* ZrCo6Al5 (Cmmm): r²SCAN N_4d(E_F) of Zr in states/(eV·Zr atom) 0.21, N_3d(E_F) of Co in states/(eV·Co atom) 0.29, N_3p(E_F) of Al in states/(eV·Al atom) 0.13
* Y3Ni7B2 (R-3m): r²SCAN N_4d(E_F) of Y in states/(eV·Y atom) 0.58, N_3d(E_F) of Ni in states/(eV·Ni atom) 0.53, N_2p(E_F) of B in states/(eV·B atom) 0.29
* La2RhPd3Sn4 (P-4m2): r²SCAN N_5d(E_F) of La in states/(eV·La atom) 0.82, N_4f(E_F) of La in states/(eV·La atom) 0.088, N_4d(E_F) of Rh in states/(eV·Rh atom) 1.06, N_4d(E_F) of Pd in states/(eV·Pd atom) 0.26, N_5s(E_F) of Sn in states/(eV·Sn atom) 0.047, N_5p(E_F) of Sn in states/(eV·Sn atom) 0.44
* orthorhombic Nb2NiTe5 (Cmcm, #63): r²SCAN+rVV10 N_3d(E_F) of Ni in states/(eV·Ni atom) 0.27, N_4d(E_F) of Nb in states/(eV·Nb atom) 0.45, N_5s(E_F) of Te in states/(eV·Te atom) 0.005, N_5p(E_F) of Te in states/(eV·Te atom) 0.14
* tetragonal Y2FeAu (P4/mmm, #123): r²SCAN N_4d(E_F) of Y in states/(eV·Y atom) 0.61, N_3d(E_F) of Fe in states/(eV·Fe atom) 1.26, N_5d(E_F) of Au in states/(eV·Au atom) 0.054
* orthorhombic CaBi2 (Cmcm, #63): r²SCAN+rVV10 N_3d(E_F) of Ca in states/(eV·Ca atom) 0.14, N_6s(E_F) of Bi in states/(eV·Bi atom) 0.023, N_6p(E_F) of Bi in states/(eV·Bi atom) 0.32
* tetragonal ordered FeCoNiGa0.5Al0.5 (P-4m2, #115): r²SCAN N_3d(E_F) of Fe in states/(eV·Fe atom) 0.59, N_3d(E_F) of Co in states/(eV·Co atom) 0.16, N_3d(E_F) of Ni in states/(eV·Ni atom) 0.62, N_4s(E_F) of Ga in states/(eV·Ga atom) 0.041, N_4p(E_F) of Ga in states/(eV·Ga atom) 0.24, N_3p(E_F) of Al in states/(eV·Al atom) 0.25
* Hf6C4As (Cmcm): r²SCAN N_5d(E_F) of Hf in states/(eV·Hf atom) 0.24, N_2p(E_F) of C in states/(eV·C atom) 0.044, N_4s(E_F) of As in states/(eV·As atom) 0.001, N_4p(E_F) of As in states/(eV·As atom) 0.030